DFT results

Q: What does DFT (LDA) give for Fe₄Co₄N (I4/mmm, tetragonal) ([110]–[001] shear strain: +2.4%)?
A: The magnetization M is 1.68 μB per atom.

Q: What does AM05 give for uranium dibismuthide (Pnma, orthorhombic) (remark: doubtful: it includes the strain energy of another functional's geometry)?
A: The formation energy per atom is 0.17 eV per atom.
In the lab, UBi2 (P4/nmm) shows a formation enthalpy of -102 kJ/mol (298 K).

Task: estimate the DFT (r2SCAN) result for Mg₅SSeTe₃ (R3m, rhombohedral).
Answer: calculated lowest direct bandgap 2.276 eV

Q: What does DFT (r2SCAN) give for CuNi₂IO₆ (R3, rhombohedral)?
A: The magnetization M is 0.41 μB per atom.

Q: What does DFT (r2SCAN) give for Hf₂NbGe₂ (P4/mbm, tetragonal)?
A: The cell volume per atom is 18.0 A^3/atom.

Q: What does rev-vdW-DF2 give for C₆H₄ClNO (P2₁, monoclinic) (-2% equibiaxial strain in (100))?
A: The calculated band-gap energy is 0.63 eV.

Task: estimate the EAM (force field) result for Ta₃Pd₂ (I4/mmm, tetragonal) (-3% equibiaxial strain in (100)).
Answer: elastic strain energy 12.24 meV atom⁻¹ and average of the two in-plane principal stresses (tension taken as positive) -3.705 GPa

Q: What does DFT-PBEsol give for pyrite-type GeN₂?
A: The electron effective mass m* is 0.51 m_e.

Q: What does PET-MAD-S 1.6 (machine-learned potential) give for NbVIr10 (C2/m) (remark: without LO-TO splitting)?
A: The maximum zone-center phonon frequency (no LO-TO splitting) is 239 cm^-1.

Task: estimate the DFT (r2SCAN) result for AgCuSnTe₃ (P2₁/m, monoclinic) (-1.6% [100] uniaxial strain).
Answer: unit-cell edge length a 8.227 angstrom, lattice parameter b 4.354 angstrom, c lattice constant 8.828 angstrom, volumetric mass density 7.072 g/cc, average distance from each atom to its closest neighbor 2.807 angstrom and shortest center-to-vertex distance in the Sn coordination polyhedron 2.978 angstrom

Task: estimate the r²SCAN+rVV10 result for Ta₄Pt₅Pd (P4/mmm, tetragonal) (uniaxial ε_[100] = +4.5%, ε⊥ = 0).
Answer: average DOS within approximately ±0.2 eV of the Fermi level 0.681 states/eV per atom and uniaxial stress σ (positive in tension) 14.71 GPa

Task: estimate the OFR2 result for Sr₂Zn₄GeSi₃ (P4̄m2, tetragonal).
Answer: cell volume per atom 19.0 A^3/atom

Task: estimate the DFT-PBEsol result for rock-salt lead sulphide (-0.5% equibiaxial strain in (110)) (remark: doubtful: the gap is so narrow that the bands may be crossed or inverted).
Answer: calculated band-gap energy 0.13 eV
Experiment gives unstrained PbS (Fm-3m) a band gap of 0.4 eV (bulk).

Q: What does vdW-DF-C09 give for Mg₄RhPd₂Ag (R3̄m, rhombohedral) (+2% equibiaxial strain in (0001))?
A: The average DOS within approximately ±0.2 eV of the Fermi level is 0.416 states/eV per atom.

Task: estimate the G0W0+BSE result for gahnite (zinc aluminate) ([001]–[110] shear strain: +4.5%).
Answer: refractive index n at 589 nm with electron-hole interaction 1.784
Measurements on unstrained ZnAl2O4 (gahnite, Fd-3m) find a refractive index of 1.79 (at 589 nm, natural mineral).

Q: What does DFT (r2SCAN) give for Al₂B₂P₃N (P3m1, trigonal)?
A: The average DOS within approximately ±0.2 eV of the Fermi level is 0.021 states/eV per atom.

Q: What does DFT (r2SCAN) give for RhCo₆ (C2/m, monoclinic) (+1.5% equibiaxial strain in (001))?
A: The average DOS within approximately ±0.2 eV of the Fermi level is 0.756 states/eV per atom, the near-EF spin polarization is -60.56 %, the largest on-site spin moment is 1.973 Bohr magnetons and the average of the two in-plane principal stresses (tension taken as positive) is 5.730 GPa.

Task: estimate the mTASK result for Mg₄ZnCdO₆ (C2, monoclinic) (-1% [010] uniaxial strain).
Answer: calculated lowest direct bandgap 3.994 eV

Q: What does DFT (LDA) give for Ir₇Ni (Fm3̄m, cubic)?
A: The cell volume per atom is 13.5 A^3/atom.

Q: What does BEEF-vdW give for LaTaN₂O (P4mm, tetragonal)?
A: The elastic tensor component C33 is 141.3 GPa, the elastic tensor component C44 is 7.80 GPa and the Voigt-Reuss-Hill Poisson ratio ν_VRH is 0.381.

Task: estimate the DFT (r2SCAN) result for Mg₂AgGaSeO₃ (Cm, monoclinic).
Answer: hole effective mass (harmonic mean over directions) 1.893 m_e, Hill shear modulus 26.79 GPa, modulus of elasticity (Hill average) 73.11 GPa, Voigt-Reuss-Hill Poisson ratio ν_VRH 0.365 and polycrystalline longitudinal sound velocity 5.056 km/s

Task: estimate the DFT-PBEsol result for Bi₂Pb₂O₇ (Fd3̄m, cubic).
Answer: cell volume per atom 14.6 A^3/atom

Task: estimate the rev-vdW-DF2 result for W₅Ta (P4/mmm, tetragonal) (+2% equibiaxial strain in (001)).
Answer: average DOS within approximately ±0.2 eV of the Fermi level 0.399 states/eV per atom

Task: estimate the hybrid DFT (HSE06) result for CaYSeS (R3m, rhombohedral).
Answer: average DOS within approximately ±0.2 eV of the Fermi level 0.296 states/eV per atom and ⟨vF⟩ 7.160 10⁵ m/s

Task: estimate the r²SCAN+SOC result for BaCu₂SnGe (I4mm, tetragonal) (+2.4% equibiaxial strain in (001)).
Answer: average DOS within approximately ±0.2 eV of the Fermi level 0.410 states/eV per atom

Q: What does hybrid DFT (HSE06) give for Ca4Ag4Bi3Sb (I4mm)?
A: The cell volume per atom is 26.8 A^3/atom.

Task: estimate the TM result for CdHgSe₂ (Fd3̄m, cubic) (remark: doubtful: it includes the strain energy of another functional's geometry).
Answer: ΔE vs. P4/mmm order 14.61 meV atom⁻¹

Q: What does hybrid DFT (HSE06) give for RuPt (Pm3̄m, cubic)?
A: The calculated band-gap energy is 0.00 eV.

Q: What does HISS give for Mn₂FePtNi₈ (Cm, monoclinic)?
A: The calculated band-gap energy is 0.00 eV.

Task: estimate the WC result for IrNi6AgAl8 (Cmmm).
Answer: average DOS within approximately ±0.4 eV of the Fermi level 0.397 states/eV per atom

Task: estimate the hybrid DFT (HSE06) result for a sheet of As5P.
Answer: calculated band-gap energy 0.83 eV

Task: estimate the SOGGA result for MgBi₂O₆ (Cmmm, orthorhombic).
Answer: cell volume per atom 12.9 A^3/atom